Computed values

ZrSe₂ (No. 122); MACE-MPA-0 (machine-learned potential); cell volume per atom: 36.8 Å³/atom
TiVGe4 (F222), +0.8% uniaxial strain along [100]; PBE; maximum distance from Ti to its first-shell neighbors: 2.892 Å; mean strain normal to the load axis: -0.139 %
In₂GaAlO₄ (No. 162), -0.5% equibiaxial strain in (0001); PBE; (0001) out-of-plane strain: 0.105 %
Ti3NbNi2Al6 (P2/m); PBE; density of states N(E) averaged over approximately E_F ± 0.4 eV: 0.612 states/eV per atom
Hf2Zr3CN4 (I4mm), -1% uniaxial strain along [110]; PBE; cell parameter a: 3.232 Å; lattice parameter c: 23.08 Å; crystallographic density D_x: 9.625 g/cm3; ⟨d_NN⟩: 2.268 Å; shortest center-to-vertex distance in the Zr coordination polyhedron: 2.272 Å; maximum distance from Zr to its first-shell neighbors: 2.362 Å
SnTiO3 (Amm2); LDA; cell volume per atom: 12.0 Å³/atom
TiTaNbC₃ (No. 164), ordered P3̄m1 structure with 33% unlike-atom pairs; PBEsol; density of states N(E) averaged over approximately E_F ± 0.4 eV: 0.314 states/eV per atom; configurational energy (P3m1 ordering taken as zero): 0.221 meV atom⁻¹
AgAuNi₄Sn₄ (No. 6), -1.2% uniaxial strain parallel to [010]; LDA; cell volume per atom: 16.1 Å³/atom